Computed values

| compound | system | functional | remark | result |
|---|---|---|---|---|
| gaseous CoCp(C2Me2)⁻ | anion of: (2-butyne)(cyclopentadienyl)cobalt | ωB97M-V//ωB97X-D3(BJ) | - | multiplicity of the electronic ground state 2 |
| gaseous CoF(iPr-amd) | name: (N,N'-diisopropylacetamidinato)fluorocobalt | ωB97M-V//ωB97X-D3(BJ) | - | multiplicity of the electronic ground state 4 |
| gaseous Ir(NH2)F5 | - | ωB97M-V//ωB97X-D3(BJ) | - | ground-state spin multiplicity (2S+1) 4 |
| gaseous PtH3F3 | - | ωB97M-V//ωB97X-D3(BJ) | a species has a lower, rearranged form | ground-state spin multiplicity (2S+1) 3 |
| gaseous V(OH)(OEt)3⁺ | cation of: triethoxo(hydroxo)vanadium | ωB97M-V//ωB97X-D3(BJ) | - | multiplicity of the electronic ground state 1 |
| gaseous MnCp(CO)(SMe2)⁺ | cation of: carbonyl(cyclopentadienyl)(dimethyl sulfide)manganese | ωB97M-V//ωB97X-D3(BJ) | a ground state's spin is unsure | multiplicity of the electronic ground state 6 |
| gaseous Cu(SiHCl2)(dmap) | dmap: 1-dimethylamino-2-propoxide | ωB97M-V//ωB97X-D3(BJ) | - | ground-state spin multiplicity (2S+1) 2 |
| gaseous MoCl4(thf)2⁺ | cation of: tetrachlorobis(tetrahydrofuran)molybdenum | ωB97M-V//ωB97X-D3(BJ) | - | multiplicity of the electronic ground state 2 |
| gaseous Ir(OH)4F2 | - | ωB97M-V//ωB97X-D3(BJ) | - | ground-state spin multiplicity (2S+1) 4 |
| gaseous Pt(N(CH3)2)F5 | - | ωB97M-V//ωB97X-D3(BJ) | spin-contaminated; a species has a lower, rearranged form | ground-state spin multiplicity (2S+1) 1 |
| gaseous Ir(cyclo[CH2CH2CHCHCH2CHCHCH])Cp | - | ωB97M-V//ωB97X-D3(BJ) | - | ground-state spin multiplicity (2S+1) 2 |